TiTaGe2As2 [P4mm] | r²SCAN | L* (CIELAB colour): 75 | CIELAB a*: 0.00 | color parameter b*: -3 | C*: 3
CaAuZn3 [Cmcm] | r²SCAN | volume: 19.2 Å^3/atom
La9AlGe3S21 [R3] | r²SCAN | average partial charge on lanthanum by Bader partitioning: 1.96 e | average partial charge on aluminum by Bader partitioning: 2.32 e | average partial charge on germanium by Bader partitioning: 1.44 e | average partial charge on sulfur by Bader partitioning: -1.16 e
TiPd2Au [P4/mmm] | r²SCAN | imaginary dielectric function ε2 (interband only) at 0.5 eV: 13 | imaginary dielectric function ε2 (interband only) at 0.75 eV: 23 | imaginary dielectric function ε2 (interband only) at 1 eV: 20 | imaginary dielectric function ε2 (interband only) at 1.25 eV: 22 | imaginary dielectric function ε2 (interband only) at 1.5 eV: 24 | imaginary dielectric function ε2 (interband only) at 2 eV: 30
Mg2FeTaO6 [R3] | r2SCAN+U | elastic constant C15: 2.3 GPa
Zr3Co6Ga2 [Im-3m] | r2SCAN + spin-orbit coupling | total spin magnetisation (μ₀M_spin): 0.55 T
ScZr4Pd5 [P4/mmm] | r²SCAN | imaginary dielectric function ε2 (interband only) at 0.5 eV: 76 | imaginary dielectric function ε2 (interband only) at 0.75 eV: 45 | imaginary dielectric function ε2 (interband only) at 1 eV: 26 | imaginary dielectric function ε2 (interband only) at 1.25 eV: 19 | imaginary dielectric function ε2 (interband only) at 1.5 eV: 14 | imaginary dielectric function ε2 (interband only) at 2 eV: 6.6
BiMnInO6 [P-31c] | r2SCAN+U | main component Vzz of the EFG tensor at O: -11.6 ×10²¹ V/m² | electric field gradient asymmetry η at the oxygen nucleus: 0.20 | unsigned quadrupole coupling constant (QCC) of O: 7.16 MHz | maximum oxygen nuclear quadrupole resonance (NQR) frequency: 2.13 MHz
Ni5Sb(PO4)6 [R3] | r2SCAN+U shifted to the HSE06 gap | calculated onset energy in excess of the band gap Eg: 0.11 eV | optical absorption edge at 10 μm⁻¹ (direct transitions only): 1.09 eV | direct absorption coefficient at 589 nm: 12 per μm | maximum theoretical PV efficiency for a 0.5-micrometer-thick absorber (direct absorption only): 27.1 %
Rb2ZnSnSe4 [I-42m] | r2SCAN+rVV10 | average partial charge on rubidium by Bader partitioning: 0.80 e | average partial charge on zinc by Bader partitioning: 0.81 e | average partial charge on tin by Bader partitioning: 1.27 e | average partial charge on selenium by Bader partitioning: -0.92 e
Ca2AgIrO6 [P1] | r²SCAN | largest spin magnetic moment in an atom-centered sphere: 0.93 Bohr magnetons
ordered ZnGa0.8Al0.2 [Pmmn] | r²SCAN | hyperbolic window width: 0.00 eV | avg. Im ε_inter for λ from 800 to 2500 nm: 114
ScCo2RuB [P4/mmm] | r²SCAN | calculated energy gap: 0.00 eV
Ta2FeAl3 [P6_3/mmc] | r²SCAN | largest spin magnetic moment in an atom-centered sphere: 2.19 Bohr magnetons | average spin splitting in the highest 1 eV of occupied states: 0.044 eV | avg. spin splitting (CBM to CBM + 1 eV): 0.054 eV | maximum spin polarisation of the current: 0.0 % | energy of the lowest competing magnetic order relative to the lowest altermagnetic order: 33 meV per magnetic atom
Cs2CoTeO6 [C2/m] | r2SCAN+U | formation energy per atom: -1.39 eV/atom
LaTi2Co2 [I4/mmm] | r²SCAN | smallest cobalt–cobalt separation d_min: 2.43 angstrom | minimum Ti–Co interatomic distance: 2.46 angstrom | minimum La–Co interatomic distance: 3.20 angstrom